Simulation summary

Interstitial Li in Al3Li in Pm-3m was studied in RPBE (remark: the same calculation in r2SCAN missed its lab check on diffusion in compounds), where its migration barrier equals 0.22 eV and its activation energy of diffusion, formation plus migration (stoichiometric crystal at 300 °C) equals 2.19 eV. Within r2SCAN-D4//ωB97X-D3(BJ), gaseous SnMe(NH2)2 (name: diamido(methyl)tin) (remark: not checked against measurements) is found to have a vertical ionization energy of 7.08 eV, an adiabatic ionization energy of 6.44 eV, a vertical electron affinity of 0.96 eV, an adiabatic electron affinity of 1.68 eV and an anion vertical detachment energy of 2.35 eV. Within harmonic transition-state theory on r2SCAN+rVV10//rev-vdW-DF2, the reaction AlH(N(CH3)2)* → Al(N(CH3)2)* + H* on Al-terminated Al3Ti(110) (remark: the same calculation in rev-vdW-DF2 missed its lab check on barriers) is found to have a log10 of the forward rate constant in s⁻¹ (200 °C) of 4.5, a log10 of the forward rate constant in s⁻¹ (300 °C) of 6.0, a log10 of the forward rate constant in s⁻¹ (400 °C) of 7.0 and a log10 of the backward rate constant in s⁻¹ (300 °C, per site at unit coverages) of 10.8. Within BEEF-vdW on rev-vdW-DF2 geometries, an ordered monolayer of the thiol C7H8S (R-SH → RS* + ½ H2, R = benzyl) on pristine (111) facet of Cu (surface density 3.64 molecules per nm², 1 in each cell) (remark: not checked against measurements; without the metal adatoms that real thiolates bind) is found to have a reaction energy per molecule (from the uncoated surface and the gas, negative if favourable) of -1.06 eV.